DFT results

a mean-field microkinetic model on r2SCAN+rVV10//rev-vdW-DF2 (worse than guessing on published processes) run on thermal ALD of Ru on Ru(0001) from Ru(cymene)(chd), then O2, doses: 10 Pa for 2 s then 100 Pa for 10 s, with 5 s purges, chd: 1,3-cyclohexadiene, cymene: p-cymene (remark: this model missed its lab check; the model has no sink for the precursor's carbon, so any that stays limits growth) finished: lowest deposition temperature within the ALD window, scanned from 50 to 400 °C = 350 °C